## α-cristobalite SiO2(101) with 4.9 single silanols per nm², Sb atom (in C3H9ClSbSeSi; bonded to Cl and Se, and to O of the surface) of the adsorbed product of the step O-SbCl2* + Se(SiMe3)2 → O-SbCl(Se(SiMe3))* + SiMe3Cl (earlier: SbCl3 binds at O-H and loses Cl as HCl), coverage 0.61 per nm²
r2SCAN on r2SCAN+rVV10 geometries results
remark: the product may have lower forms; less sure, as electrons probably drifted into a level that the hole pulls down
Bader charge of Sb (with the core hole, counting its charge): 1.75 e
adsorbate's gain of Bader electrons with the core hole (which overstates the charge transfer): 0.23